Calculated properties

Task: estimate the HSE06 result for BaCaSi (space group Pnma).
Answer: average volume per atom 33.1 A^3/atom